* α-quartz silicon dioxide, gallium–magnesium complex (Ga_Si–Mg_Si), lowest-energy configuration for each charge state: DFT-HSE06 (remark: the supercell may bias an open shell's anisotropy; depends on the cell's size; not checked against measurements) ε(0/-1) − E_VBM at ΔV/V = -1.5% (hydrostatic) 2.526 eV, ε(0/-1) − E_VBM at ΔV/V = +1.5% (hydrostatic) 2.350 eV, ε(0/-1) − E_VBM at -2% biaxial (001) strain 2.717 eV, ε(0/-1) − E_VBM at +2% biaxial (001) strain 2.103 eV, defect level E(0/-1) − E_v in the most stable orientation, uniaxially stressed along [100] to -1% strain 2.487 eV, defect level E(0/-1) − E_v in the most stable orientation, uniaxially stressed along [100] to +1% strain 2.341 eV
* monoclinic HfO2 (P21/c), C on O's site next to Sc on Hf's site, in its lowest form at each charge: DFT-HSE06 (remark: the supercell may bias an open shell's anisotropy; its two charges lie on unlike sites or axes; not checked against measurements) ε(+3/+2) − E_VBM at ΔV/V = -1.5% (hydrostatic) 2.644 eV, ε(+3/+2) − E_VBM at ΔV/V = +1.5% (hydrostatic) 2.896 eV, ε(+3/+2) − E_VBM at +2% biaxial (001) strain 2.880 eV, Fermi level above E_V at which the stable charge state changes between +3 and +2, at -1% strain under uniaxial stress along [100] 2.766 eV, Fermi level above E_V at which the stable charge state changes between +3 and +2, at +1% strain under uniaxial stress along [100] 2.768 eV
* 4H-silicon carbide (No. 186), boron–chlorine complex (B_C–Cl_C), lowest-energy configuration for each charge state: DFT-HSE06 (remark: not checked against measurements) ε(+2/+1) − E_VBM at ΔV/V = -1.5% (hydrostatic) 2.135 eV, ε(+2/+1) − E_VBM at ΔV/V = +1.5% (hydrostatic) 2.097 eV, ε(+2/+1) − E_VBM at -2% biaxial (001) strain 2.028 eV, ε(+2/+1) − E_VBM at +2% biaxial (001) strain 2.016 eV, defect level E(+2/+1) − E_v in the most stable orientation, uniaxially stressed along [100] to -1% strain 2.047 eV, defect level E(+2/+1) − E_v in the most stable orientation, uniaxially stressed along [100] to +1% strain 2.078 eV
* sinoite (disilicon dinitride oxide), aluminum–vacancy complex (Al_Si–Va_O), lowest-energy configuration for each charge state: DFT-HSE06 (remark: not checked against measurements) ε(+1/-1) − E_VBM at ΔV/V = -1.5% (hydrostatic) 2.076 eV, ε(+1/-1) − E_VBM at ΔV/V = +1.5% (hydrostatic) 2.176 eV, ε(+1/-1) − E_VBM at -2% biaxial (001) strain 2.070 eV, ε(+1/-1) − E_VBM at +2% biaxial (001) strain 2.316 eV, Fermi level above E_V at which the stable charge state changes between +1 and -1, at -1% strain under uniaxial stress along [100] 2.115 eV, Fermi level above E_V at which the stable charge state changes between +1 and -1, at +1% strain under uniaxial stress along [100] 2.126 eV
* ordered Hf0.5Zr0.5O2 (No. 7), scandium–scandium complex (Sc_Hf–Sc_Hf), ordered phase of the alloy, minimum-energy defect configuration at each q: DFT-HSE06 (remark: the pair may not be bound; not checked against measurements) ε(0/-2) − E_VBM at ΔV/V = -1.5% (hydrostatic) 1.330 eV, ε(0/-2) − E_VBM at ΔV/V = +1.5% (hydrostatic) 1.357 eV, ε(0/-2) − E_VBM at -2% biaxial (001) strain 1.356 eV, ε(0/-2) − E_VBM at +2% biaxial (001) strain 1.330 eV, Fermi level above E_V at which the stable charge state changes between 0 and -2, at -1% strain under uniaxial stress along [100] 1.345 eV, Fermi level above E_V at which the stable charge state changes between 0 and -2, at +1% strain under uniaxial stress along [100] 1.338 eV
* cubic CaF2 (calcium fluoride) (No. 225), oxygen–oxygen complex (O_F–O_F), lowest-energy configuration for each charge state: DFT-HSE06 (remark: the supercell may bias an open shell's anisotropy; not checked against measurements) ε(+2/+1) − E_VBM at ΔV/V = -1.5% (hydrostatic) 2.281 eV, ε(+2/+1) − E_VBM at ΔV/V = +1.5% (hydrostatic) 2.404 eV, ε(+2/+1) − E_VBM at -2% (001) biaxial strain, lowest-energy orientation 2.117 eV, ε(+2/+1) − E_VBM at +2% (001) biaxial strain, lowest-energy orientation 2.282 eV, defect level E(+2/+1) − E_v in the most stable orientation, uniaxially stressed along [110] to -1% strain 2.354 eV, defect level E(+2/+1) − E_v in the most stable orientation, uniaxially stressed along [110] to +1% strain 2.356 eV
* cubic scandia, zirconium–zirconium complex (Zr_Sc–Zr_Sc), lowest-energy configuration for each charge state: DFT-HSE06 (remark: the supercell may bias an open shell's anisotropy; not checked against measurements) ε(0/-1) − E_VBM at ΔV/V = -1.5% (hydrostatic) 5.564 eV, ε(0/-1) − E_VBM at ΔV/V = +1.5% (hydrostatic) 5.473 eV, ε(0/-1) − E_VBM at -2% (001) biaxial strain, lowest-energy orientation 5.519 eV, ε(0/-1) − E_VBM at +2% (001) biaxial strain, lowest-energy orientation 5.360 eV, defect level E(0/-1) − E_v in the most stable orientation, uniaxially stressed along [110] to -1% strain 5.509 eV, defect level E(0/-1) − E_v in the most stable orientation, uniaxially stressed along [110] to +1% strain 5.485 eV
* zinc blende ZnS (No. 216), sodium–vacancy complex (Na_Zn–Va_Zn), lowest-energy configuration for each charge state: DFT-HSE06 (remark: the pair may not be bound; not checked against measurements) ε(-1/-3) − E_VBM at ΔV/V = -1.5% (hydrostatic) 1.885 eV, ε(-1/-3) − E_VBM at ΔV/V = +1.5% (hydrostatic) 1.875 eV, ε(-1/-3) − E_VBM at -2% (001) biaxial strain, lowest-energy orientation 1.916 eV, ε(-1/-3) − E_VBM at +2% (001) biaxial strain, lowest-energy orientation 1.815 eV, defect level E(-1/-3) − E_v in the most stable orientation, uniaxially stressed along [110] to -1% strain 1.883 eV, defect level E(-1/-3) − E_v in the most stable orientation, uniaxially stressed along [110] to +1% strain 1.864 eV
* β-Ga2O3 (C2/m), Fe on Ga's site next to Li on Ga's site, in its lowest form at each charge: DFT-HSE06 (remark: the supercell may bias an open shell's anisotropy; its two charges lie on unlike sites or axes; not checked against measurements) ε(0/-1) − E_VBM at ΔV/V = -1.5% (hydrostatic) 1.318 eV, ε(0/-1) − E_VBM at ΔV/V = +1.5% (hydrostatic) 1.305 eV, ε(0/-1) − E_VBM at -2% biaxial (001) strain 1.314 eV, ε(0/-1) − E_VBM at +2% biaxial (001) strain 1.213 eV, Fermi level above E_V at which the stable charge state changes between 0 and -1, at -1% strain under uniaxial stress along [100] 1.344 eV, Fermi level above E_V at which the stable charge state changes between 0 and -1, at +1% strain under uniaxial stress along [100] 1.269 eV
* α-Al2O3 (R-3c), C on Al's site next to Ga on Al's site, in its lowest form at each charge: DFT-HSE06 (remark: the supercell may bias an open shell's anisotropy; not checked against measurements) ε(+3/+2) − E_VBM at ΔV/V = -1.5% (hydrostatic) 0.202 eV, ε(+3/+2) − E_VBM at ΔV/V = +1.5% (hydrostatic) 0.313 eV, ε(+3/+2) − E_VBM at -2% biaxial (001) strain 0.062 eV, ε(+3/+2) − E_VBM at +2% biaxial (001) strain 0.261 eV, defect level E(+3/+2) − E_v in the most stable orientation, uniaxially stressed along [100] to -1% strain 0.222 eV, defect level E(+3/+2) − E_v in the most stable orientation, uniaxially stressed along [100] to +1% strain 0.246 eV
* cubic cadmium telluride, copper at the cadmium position (Cu_Cd), lowest-energy configuration for each charge state: DFT-HSE06 (remark: not checked against measurements) ε(0/-1) − E_VBM at ΔV/V = -1.5% (hydrostatic) 0.212 eV, ε(0/-1) − E_VBM at ΔV/V = +1.5% (hydrostatic) 0.223 eV, ε(0/-1) − E_VBM at -2% (001) biaxial strain, lowest-energy orientation 0.203 eV, ε(0/-1) − E_VBM at +2% (001) biaxial strain, lowest-energy orientation 0.208 eV, defect level E(0/-1) − E_v in the most stable orientation, uniaxially stressed along [110] to -1% strain 0.205 eV, defect level E(0/-1) − E_v in the most stable orientation, uniaxially stressed along [110] to +1% strain 0.215 eV
* rutile SnO2 (P42/mnm), Tc on Sn's site, in its lowest form at each charge: DFT-HSE06 (remark: the supercell may bias an open shell's anisotropy; not checked against measurements) ε(+2/+1) − E_VBM at ΔV/V = -1.5% (hydrostatic) 0.864 eV, ε(+2/+1) − E_VBM at ΔV/V = +1.5% (hydrostatic) 0.851 eV, ε(+2/+1) − E_VBM at -2% biaxial (001) strain 0.907 eV, ε(+2/+1) − E_VBM at +2% biaxial (001) strain 0.837 eV, Fermi level above E_V at which the stable charge state changes between +2 and +1, at -1% strain under uniaxial stress along [100] 0.863 eV, Fermi level above E_V at which the stable charge state changes between +2 and +1, at +1% strain under uniaxial stress along [100] 0.854 eV
* CuAu-I ordered In0.5Ga0.5As, chromium at the gallium position (Cr_Ga), ordered phase of the alloy, minimum-energy defect configuration at each q: DFT-HSE06 (remark: not checked against measurements) ε(0/-1) − E_VBM at ΔV/V = -1.5% (hydrostatic) 0.381 eV, ε(0/-1) − E_VBM at ΔV/V = +1.5% (hydrostatic) 0.352 eV, ε(0/-1) − E_VBM at -2% biaxial (001) strain 0.371 eV, ε(0/-1) − E_VBM at +2% biaxial (001) strain 0.320 eV, thermodynamic transition level (0/-1) relative to the valence band maximum, uniaxial stress along [100] (tetragonal axes) giving -1% strain, energetically preferred orientation 0.362 eV, thermodynamic transition level (0/-1) relative to the valence band maximum, uniaxial stress along [100] (tetragonal axes) giving +1% strain, energetically preferred orientation 0.359 eV
* A-lanthana, germanium–nitrogen complex (Ge_La–N_O), lowest-energy configuration for each charge state: DFT-HSE06 (remark: the supercell may bias an open shell's anisotropy; not checked against measurements) ε(+3/+2) − E_VBM at ΔV/V = -1.5% (hydrostatic) 1.688 eV, ε(+3/+2) − E_VBM at ΔV/V = +1.5% (hydrostatic) 1.820 eV, ε(+3/+2) − E_VBM at -2% biaxial (001) strain 1.591 eV, ε(+3/+2) − E_VBM at +2% biaxial (001) strain 1.805 eV, defect level E(+3/+2) − E_v in the most stable orientation, uniaxially stressed along [100] to -1% strain 1.709 eV, defect level E(+3/+2) − E_v in the most stable orientation, uniaxially stressed along [100] to +1% strain 1.743 eV
* zircon-type ZrSiO4, nitrogen–yttrium complex (N_O–Y_Zr), lowest-energy configuration for each charge state: DFT-HSE06 (remark: the pair may not be bound; the supercell may bias an open shell's anisotropy; not checked against measurements) ε(-1/-2) − E_VBM at ΔV/V = -1.5% (hydrostatic) 3.010 eV, ε(-1/-2) − E_VBM at ΔV/V = +1.5% (hydrostatic) 2.943 eV, ε(-1/-2) − E_VBM at -2% biaxial (001) strain 2.964 eV, ε(-1/-2) − E_VBM at +2% biaxial (001) strain 2.963 eV, defect level E(-1/-2) − E_v in the most stable orientation, uniaxially stressed along [100] to -1% strain 2.996 eV, defect level E(-1/-2) − E_v in the most stable orientation, uniaxially stressed along [100] to +1% strain 2.995 eV
* periclase (magnesia), gallium–lithium complex (Ga_Mg–Li_Mg), lowest-energy configuration for each charge state: DFT-HSE06 (remark: the supercell may bias an open shell's anisotropy; not checked against measurements) ε(+1/0) − E_VBM at ΔV/V = -1.5% (hydrostatic) 0.017 eV, ε(+1/0) − E_VBM at ΔV/V = +1.5% (hydrostatic) 0.059 eV, ε(+1/0) − E_VBM at +2% (001) biaxial strain, lowest-energy orientation 0.056 eV, defect level E(+1/0) − E_v in the most stable orientation, uniaxially stressed along [110] to +1% strain 0.014 eV
* zinc blende gallium(III) arsenide, gallium antisite on the arsenic site (Ga_As), lowest-energy configuration for each charge state: DFT-HSE06 (remark: the spin is unsure) ε(0/-1) − E_VBM at ΔV/V = -1.5% (hydrostatic) 0.446 eV, ε(0/-1) − E_VBM at ΔV/V = +1.5% (hydrostatic) 0.490 eV, ε(0/-1) − E_VBM at +2% (001) biaxial strain, lowest-energy orientation 0.342 eV, defect level E(0/-1) − E_v in the most stable orientation, uniaxially stressed along [110] to -1% strain 0.404 eV, defect level E(0/-1) − E_v in the most stable orientation, uniaxially stressed along [110] to +1% strain 0.448 eV
* wurtzite beryllia, lithium–hydrogen complex (Li_Be–H_i), lowest-energy configuration for each charge state: DFT-HSE06 (remark: not checked against measurements) ε(+1/0) − E_VBM at ΔV/V = -1.5% (hydrostatic) 0.136 eV, ε(+1/0) − E_VBM at ΔV/V = +1.5% (hydrostatic) 0.140 eV, ε(+1/0) − E_VBM at -2% biaxial (001) strain 0.239 eV, ε(+1/0) − E_VBM at +2% biaxial (001) strain 0.012 eV, defect level E(+1/0) − E_v in the most stable orientation, uniaxially stressed along [100] to -1% strain 0.160 eV, defect level E(+1/0) − E_v in the most stable orientation, uniaxially stressed along [100] to +1% strain 0.107 eV
* HfSiO4 (I41/amd), La on Hf's site next to Y on Hf's site, in its lowest form at each charge: DFT-HSE06 (remark: the supercell may bias an open shell's anisotropy; not checked against measurements) ε(0/-1) − E_VBM at ΔV/V = -1.5% (hydrostatic) 0.490 eV, ε(0/-1) − E_VBM at ΔV/V = +1.5% (hydrostatic) 0.514 eV, ε(0/-1) − E_VBM at -2% biaxial (001) strain 0.581 eV, defect level E(0/-1) − E_v in the most stable orientation, uniaxially stressed along [100] to -1% strain 0.500 eV, defect level E(0/-1) − E_v in the most stable orientation, uniaxially stressed along [100] to +1% strain 0.489 eV
* baddeleyite (zirconium dioxide), carbon–niobium complex (C_O–Nb_Zr), lowest-energy configuration for each charge state: DFT-HSE06 (remark: its two charges lie on unlike sites or axes; not checked against measurements) ε(+3/-1) − E_VBM at ΔV/V = -1.5% (hydrostatic) 2.754 eV, ε(+3/-1) − E_VBM at ΔV/V = +1.5% (hydrostatic) 2.766 eV, ε(+3/-1) − E_VBM at -2% biaxial (001) strain 2.832 eV, ε(+3/-1) − E_VBM at +2% biaxial (001) strain 2.754 eV, Fermi level above E_V at which the stable charge state changes between +3 and -1, at -1% strain under uniaxial stress along [100] 2.769 eV, Fermi level above E_V at which the stable charge state changes between +3 and -1, at +1% strain under uniaxial stress along [100] 2.737 eV
* wurtzite ZnO (P63mc), Cu on Zn's site next to Ga on Zn's site, in its lowest form at each charge: DFT-HSE06 (remark: not checked against measurements) ε(+1/0) − E_VBM at ΔV/V = -1.5% (hydrostatic) 2.335 eV, ε(+1/0) − E_VBM at ΔV/V = +1.5% (hydrostatic) 2.320 eV, ε(+1/0) − E_VBM at -2% biaxial (001) strain 2.223 eV, ε(+1/0) − E_VBM at +2% biaxial (001) strain 2.402 eV, defect level E(+1/0) − E_v in the most stable orientation, uniaxially stressed along [100] to -1% strain 2.303 eV, defect level E(+1/0) − E_v in the most stable orientation, uniaxially stressed along [100] to +1% strain 2.331 eV